Cu3 O4 in P-1 by DFT-HSE06 => volume 10.2 A^3/atom
Ba2Ag2PbBi2Te4 in R-3m by r²SCANh => volume 36.7 A^3/atom
Cl6 Co1 Th1 in Pnna by r²SCAN+U+rVV10 => volume 30.8 A^3/atom
Na2Ba2GaGe2 in C2/m by DFT-r2SCAN => volume 30.8 A^3/atom
Cu2 Hg1 Ru1 Se4 in P21/m by r²SCAN+rVV10 => volume 19.9 A^3/atom
B2 Mg2 Rh5 V1 in P4/mbm by DFT-r2SCAN => volume 12.7 A^3/atom
In7 Pd10 in Cm by DFT-r2SCAN => volume 17.4 A^3/atom
O5 Sn2 V1 in P21/c by r²SCAN+U+rVV10 => volume 12.2 A^3/atom
Mo1 N5 Nb1 Zr1 in Pnma by DFT-r2SCAN => volume 13.2 A^3/atom
Al1 Co4 Mn2 Si1 in P4/mmm by DFT-r2SCAN => volume 11.1 A^3/atom
titanium arsenide (TiAs) in P63/mmc, no spin by DFT-r2SCAN => volume 17.3 A^3/atom
Ag2 Nb1 S4 Ti1 in P21/c by r²SCAN+rVV10 => volume 18.8 A^3/atom
O5 Sb2 Sn2 in P21/c by DFT-r2SCAN => volume 15.4 A^3/atom
Al2 Bi1 Se5 in P1 by r²SCAN+rVV10 => volume 27.5 A^3/atom
Cu1 Ga1 Ti6 in Pmm2 by DFT-r2SCAN => volume 16.1 A^3/atom
Ag4 Cr1 Pd5 in R-3m by DFT-r2SCAN => volume 15.7 A^3/atom
Mg3 O4 V1 in P2/m by DFT-HSE06 => volume 9.4 A^3/atom
Mn1 Mo1 Sb2 in Cm by r²SCAN+rVV10 => volume 21.8 A^3/atom
Co3 Ga1 Ge2 V3 in P-62m by DFT-r2SCAN => volume 13.0 A^3/atom
La1 Sc3 Si3 in Cmcm by DFT-r2SCAN => volume 21.5 A^3/atom
Ag2 Hf1 O5 Si1 in P21/c by DFT-r2SCAN => volume 13.1 A^3/atom
Ag1 O1 Pt3 in P2/m by DFT-r2SCAN => volume 14.7 A^3/atom
Gd1 Ir1 O3 in Pnma by DFT-r2SCAN => volume 11.7 A^3/atom
Pd3Sn2S2 in R-3m by r²SCAN+rVV10 => volume 19.1 A^3/atom